Calculated properties

Q: What does MVS give for the tantalum tungsten molybdenum sulfide TaWMo2S8 [P3m1] ((0001)-plane biaxial strain: +1.5%)?
A: The density of states within about 0.4 eV of the Fermi level is 0.175 states/eV per atom.